Calculated properties

compound	space group	system	functional	result
Hf-Nb-Sn compound Hf2NbSn	Cmcm, #63	(130) face	r2SCAN meta-GGA	work function φ 4.0 eV
Ba-Hg-Tl compound Ba3HgTl	Cmcm, #63	-	r2SCAN+rVV10	ΔEf -0.5 eV/atom
Rh-Sn compound Rh2Sn3	P63/mmc, #194	-	r2SCAN meta-GGA	ΔEf -0.4 eV/atom
CaGeN2	I-42d	-	r2SCAN meta-GGA	crystal density 4.45 g/cm³; E_hull (compound itself excluded from the hull) 7 meV per atom; E_coh 4.68 eV/atom
hafnium technetium boride HfTcB2	Pnma, #62	(201) face	r2SCAN meta-GGA	surface energy σ 3.0 J m-2
zinc indium tin oxide ZnIn2SnO6	R3, #146	-	r2SCAN meta-GGA	ΔEf -1.8 eV/atom
strontium calcium cadmium oxide SrCa2CdO4	Cmmm, #65	-	r2SCAN meta-GGA	shear modulus 61 GPa; E-modulus 156 GPa
S2TeY2 (0001)	P-3m1, #164	-	r2SCAN+rVV10	valence band maximum below the vacuum level 6.2 eV